First-principles data

Within DFT (PBE), ordered RuSi0.25Ge0.75 (space group R3) (remark: doubtful: the gap is so narrow that the bands may be crossed or inverted) is found to have a calculated Eg^dir of 0.250 eV.